- amorphous oxide with a metal composition of In:Ga:Zn = 3:2:1, Zn atom (neighbours O at 1.83, 1.91 and 2.05 Å; nearest metal Ga at 3.13 Å; 2.4 Å from the defect) at an O vacancy (charge +2; the missing O was bonded to 2 In, 1 Ga and 1 Zn; nearest metals In at 2.3 Å, In at 2.3 Å, Ga at 2.3 Å, Zn at 2.4 Å and Ga at 3.6 Å): HSE06 ΔSCF on r²SCAN geometries (remark: not checked against measurements; a learned potential made the glass; includes a lasting rearrangement of the glass; without the cell's charged background, about 0.2 eV higher per unit of positive charge) Zn 2p core-level binding energy shift relative to the Zn average in the defect-free film 1.40 eV
- conversion of H2O + SiF3(OGa(OH)2(H2O)) to SiF3(OH) + Ga(OH)3(H2O) in water, in pure water, 1 M undissociated molecules, continuum solvation only: LC-ωPBE-D3(BJ)/SMD//B3LYP-D4 (remark: checked against only a few measurements) reaction free energy at 25 °C 22.9 kJ/mol
- PtAl2 (space group #225), fluorite, sheared on the (111) plane in the [-1-12] direction, all other stresses relaxed to zero: r2SCAN meta-GGA relative change in shear-plane spacing at 1.4% shear strain 0.0 %, relative change in shear-plane spacing at 3.5% shear strain -0.1 %, relative change in shear-plane spacing at 7% shear strain -0.6 %, relative change in shear-plane spacing at 8.8% shear strain -1.1 %
- H loss from adsorbed HCOOH to give HCOO* and H* on Ru(10-15) after preadsorption of 1.8 C5H5 per nm², slab area 1.69 × 10⁻¹⁴ cm² per cell: optB88-vdW//rev-vdW-DF2 (remark: not checked against measurements) reaction energy for separately adsorbed reactants and products -1.52 eV